DFT results

When the reaction Si-C + NH3 → Si-NH2 + H-C of one molecule with one Si-C bond in amorphous SiCN:H dielectric whose H atomic fraction is 39% (represented by Si₃₆N₂₂C₂₈H₅₄) (one representative site, d(Si–C) = 1.85 Å, attacked Si bound to 1 N + 3 C, leaving C to 1 H + 3 Si, ∠Si–C–X = 104°, 111°, 116°) is calculated with r2SCAN+rVV10 (remark: not checked against measurements; the glass is a bond-switching model), the energy of the pre-reaction complex relative to the gas-phase molecule and the bare glass is -0.38 eV.
We ran r2SCAN on r2SCAN+rVV10 geometries on the reaction Si-O + H2 → Si-H + H-O of one molecule with one Si-O bond in Si₂N₂O (amorphous) (local geometry of one 1.68 Å bond selected for low product-state energy: target Si linked to 3 O and 1 N, outgoing O to 2 Si with a bridging angle of 89°) (remark: not checked against measurements; a learned potential made the glass) and found that its energy of the pre-reaction complex relative to the gas-phase molecule and the bare glass is 0.43 eV.
When the reaction Si-Si + H2 → Si-H + H-Si of one molecule with one Si-Si bond in hydrogenated a-SiC containing 42 atom % H (Si₄₀C₄₄H₆₀ supercell) (cleaving one typical 2.41 Å bond, attacked Si center with 3 C and 1 Si ligands, leaving Si with 3 C and 1 Si, angles to the bond at the leaving atom 100°, 104° and 118°) is calculated with PBE0-D3(BJ) on r2SCAN+rVV10 geometries (remark: not checked against measurements; the glass is a bond-switching model; other bonds change too; the molecule is no longer intact at the start), the energy of the pre-reaction complex relative to the gas-phase molecule and the bare glass is 1.66 eV.
When the reaction Si-O + NH3 → Si-NH2 + H-O of one molecule with one Si-O bond in Si₃₆O₇₅H₆ model of amorphous SiO₂ with a 1:6 OH-to-Si ratio (a single 1.62 Å bond, picked for its low product energy, between the attacked Si (bound to 4 O) and the leaving O (bound to 2 Si, bond angle 152°)) is calculated with PBE0-D3(BJ) on r2SCAN+rVV10 geometries (remark: not checked against measurements; the glass is a bond-switching model), the energy of the pre-reaction complex relative to the gas-phase molecule and the bare glass is -0.77 eV.
We ran r2SCAN+rVV10 on the reaction Si-CH3 + H2 → Si-H + CH4 of one molecule with one Si-CH3 bond in organosilicate glass (SiCOH) with two methyl groups to three Si (modelled as Si27C18O45H54) (at one 1.84 Å bond picked for a low transition state, with the attacked Si bonded to 3 O and 1 C, and the leaving C to 3 H and 1 Si at angles of 110°, 111° and 112° to the bond) (remark: not checked against measurements; the glass is a bond-switching model) and found that its energy of the pre-reaction complex relative to the gas-phase molecule and the bare glass is -0.11 eV.
When the reaction P-O + H2O → P-OH + H-O of one molecule with one P-O bond in phosphosilicate glass (PSG) with P:Si = 1:8 (Si₃₂P₄O₇₄ model) (P–O scission at a site chosen as representative, 1.57 Å bond, target P bound to 4 O, leaving-group O shared by 1 P and 1 Si with a bridging angle of 132°) is calculated with rev-vdW-DF2 on r2SCAN+rVV10 geometries (remark: not checked against measurements; the glass is a bond-switching model), the energy of the pre-reaction complex relative to the gas-phase molecule and the bare glass is -0.53 eV.
When the reaction P-O + H2 → P-H + H-O of one molecule with one P-O bond in BPSG with an atomic ratio B:P:Si = 3:2:14 (modeled as Si₂₈B₆P₄O₇₅) (for one 1.56 Å P–O bond chosen for a low-energy transition state, attacked P bonded to 4 O, leaving O bonded to 1 P and 1 Si with a bond angle of 152°) is calculated with PBE0-D3(BJ) on r2SCAN+rVV10 geometries (remark: not checked against measurements; the glass is a bond-switching model), the energy of the pre-reaction complex relative to the gas-phase molecule and the bare glass is 0.28 eV.
When the reaction Si-O + HF → Si-F + H-O of one molecule with one Si-O bond in SiO₂ (amorphous) (a single typical 1.63 Å bond between the attacked Si (bound to 4 O) and the leaving O (bound to 2 Si, bond angle 128°)) is calculated with r2SCAN on r2SCAN+rVV10 geometries (remark: not checked against measurements; a learned potential made the glass), the energy of the pre-reaction complex relative to the gas-phase molecule and the bare glass is -0.32 eV.